First-principles data

Cu₄InMn (10-10) surface (P6₃mc), film thickness 4.2 Å by HSE12 -> electronic DOS in a window of about ±0.2 eV centered on the Fermi energy 0.367 states/eV per atom, electron spin polarization in an energy window around EF -0.48 %
Hf₅N₂Zr₂ (010) surface (C2/m), film thickness 8.8 Å by r2SCAN -> electronic DOS in a window of about ±0.2 eV centered on the Fermi energy 0.758 states/eV per atom